HSE06//r²SCAN+rVV10 run on initially clean AlN(10-10) after adsorption of 13.0 Cl atoms per nm², reaction Cl(g) → Cl(surface), lateral cell area of 0.93 nm² (remark: not checked against measurements; a rebuilt layer, which a real surface needn't reach) finished: mean reaction energy (from zero up to this coverage) = -2.37 eV
CCSD(T)//ωB97X-D3(BJ) run on gas-phase ion-pair formation e⁻ + SiCl2(NEtMe) → SiCl(NEtMe)⁺ + Cl⁻ + e⁻ (remark: not checked against measurements) finished: thermochemical threshold energy at 0 K = 7.56 eV
DFT-LDA run on 5-layer stack of MoS2 in AbA CaC AbA BcB CaC stacking, registry given bottom first, anions in caps (remark: not checked against measurements) finished: valence band maximum relative to the vacuum above = -5.536 eV, conduction band minimum relative to the vacuum above = -4.774 eV
PBE0-D3(BJ)//ωB97X-D3(BJ) run on gas-phase ion-pair formation e⁻ + ZnMe(SiCl3) → Zn(SiCl3)⁺ + CH3⁻ + e⁻ (remark: not checked against measurements) finished: thermochemical threshold energy at 0 K = 10.27 eV